GaSbS3 [Pnma]; r2SCAN and r2SCAN+rVV10; ε(0): 34.2